Calculated properties

orthorhombic CaHf2O5 [No. 63], N-for-O substitution (N_O) (next to 2 Ca and 2 Hf), site fraction 1/20 by DFT-LDA → energy of substitution 5.97 eV
face-centered cubic Pd, substitutional Ru atom (Ru_Pd), site fraction 1/27 by DFT (PBEsol) → energy of substitution 0.65 eV